GdGaO<sub>3</sub> in R3c, rhombohedral / r²SCAN (remark: doubtful: the cell and its end members may not have kept one structure) / enthalpy of mixing ΔH<sub>mix</sub> from the R-3c end members Ga<sub>2</sub>O<sub>3</sub> and Gd<sub>2</sub>O<sub>3</sub>: -29.91 meV per atom